Simulation summary

compound, symmetry, system, method, remark, formation energy from the elements [eV per atom]
ZnAuLa2Si2, P-6m2, -, r2SCAN+SOC, -, -0.8
GaAuAgTi, P4/nmm, -, MACE-MPA-0 (machine-learned potential), -, -0.2
MnC4N6, P42/mnm, -, HSE06 hybrid DFT, not the ground state, 0.2
PtSe2Br2, C2/m, -, DFT-LDA, doubtful: it includes the strain energy of another functional's geometry, -0.5
InAt3, C2/m, "sheet, 1 layer", PET-MAD-S 1.6+D3(BJ) (machine-learned potential), -, -0.5
PtRuCo5Nb5, Imm2, -, DFT (PBEsol), -, -0.2
AgVTiZr3, I4/mmm, -, DFT (PBEsol), doubtful, 0.0
Zn2PtCo, Fm-3m, -, r2SCAN meta-GGA, -, -0.2
Zn3AgBa2Sb4, P-4m2, -, DFT (PBEsol), -, -0.5
NiTaTe2, Pmna, -, PET-OMat-S (machine-learned potential), doubtful: it includes the strain energy of another functional's geometry, -0.4
CuAgCo2, R3m, -, r2SCAN meta-GGA, -, 0.2
Sn2Ni, Pnma, -, PET-OMat-S (machine-learned potential), -, -0.1